Computed values

formula & symmetry & theory & E$_f$ [eV per atom] \\
\hline
intermetallic CaGa$_3$ & Pm$\bar{3}$m & MS1 & -0.3 \\
Nb2CP2 & C2/m & HSE06+D3(BJ) & -0.7 \\